Task: estimate the r2SCAN result for Mn2Fe(CN)6 (space group P-31m, trigonal) (at 300 K).
Answer: lattice heat conductivity 4.3 W/m-K, phonon thermal conductivity of the isotopically pure crystal 4.3 W/m-K, polycrystalline lattice thermal conductivity (100 nm grain size) 3.0 W/m-K, phononic thermal diffusivity 2.0 mm²/s and anharmonic phonon line width in % of frequency (heat-capacity-weighted average) 2.7